| Formula | Symmetry | System | Theory | Remark | Minimum optical phonon frequency ω_min at the Γ point (imaginary modes negative) [cm^-1] |
|---|---|---|---|---|---|
| C14H30Cl2N4O8 | P1 | - | rVV10 | - | 22.82 |
| Ti3S | P6322 | - | DFT-r2SCAN | - | 25.00 |
| FeCoNi5 | Imm2 | - | SevenNet-0 (machine-learned potential) | - | 74.04 |
| MgFeIr2 | Fm-3m | - | PET-OMat-S (machine-learned potential) | - | 141.4 |
| Np | P4/nmm | +3% biaxial strain in the (001) plane, other dimensions held | DFT-r2SCAN | - | 59.94 |
| Na2MgCuF6 | R3 | - | SevenNet-0 (machine-learned potential) | - | -57.07 |
| Sc3TiO | Pm-3m | - | DFT-PBEsol | not the ground state | 185.4 |
| TaV6 | I4/mmm | - | DFT-PBEsol | - | 43.85 |
| Y2Ir6Al | C2/m | - | MACE-MPA-0 (machine-learned potential) | - | 71.89 |
| Ag7Al | Pmmm | - | DFT-PBEsol | - | 53.73 |
| V8W | I4/mmm | - | PET-OMAD-S (machine-learned potential) | - | 120.7 |
| Zr2PdAg3Al2 | P3m1 | - | MACE-MPA-0 (machine-learned potential) | - | 76.65 |
| HfPdFeGa | F-43m | - | MACE-MPA-0 (machine-learned potential) | not the ground state | 115.5 |
| RbPdF6 | R-3m | - | SevenNet-l3i5 (machine-learned potential) | - | -53.45 |
| Pt3AlNi4 | Pmm2 | - | MACE-MPA-0 (machine-learned potential) | - | 47.32 |
| alpha-As | - | +2.4% biaxial strain in the (0001) plane, other dimensions held | rev-vdW-DF2 | - | 156.0 |
| Pb3YTe4 | Cmmm | - | DFT-PBEsol | - | 18.89 |
| Ca2IrPdZn | Imm2 | - | PET-OMat-S (machine-learned potential) | - | 101.2 |
| C3H5Cl5NNb | Pna21 | - | rVV10 | - | 23.94 |
| Rb2HCl | P4/mmm | - | DFT (LDA) | - | 31.16 |
| ZnAgSb | P63mc | - | SevenNet-0 (machine-learned potential) | doubtful: it relaxed to a cell whose proportions differ from the given one's by over 8% | 36.79 |
| PbLaFeSnO6 | Pc | - | PET-OMat-S (machine-learned potential) | not the ground state | 50.28 |
| TaMoO5 | Pmma | - | DFT-PBEsol | - | -149.0 |
| PbTiGe2O7 | C2 | - | SevenNet-0 (machine-learned potential) | - | 46.50 |
| TaNbNiAl | F-43m | - | PET-OMat-S (machine-learned potential) | - | 89.68 |
| MgAlAsSe | R3m | - | DFT-PBEsol | - | 58.55 |
| HfPdNiGa | F-43m | - | DFT-PBEsol | - | 94.51 |
| HfVO4 | I41md | - | MACE-MPA-0 (machine-learned potential) | - | 89.31 |
| FeNi2Sb | Fm-3m | - | DFT-PBEsol | not the ground state | 136.5 |
| Ni2Ag3 | I4/mmm | - | DFT-PBEsol | - | 85.29 |
| Ca4Ti3O10 | I4/mmm | - | rigid-ion Morse (force field) | - | 87.96 |
| C6H4ClNO2 | P1 | at 2 GPa | HSE06+D3(BJ) | - | 74.00 |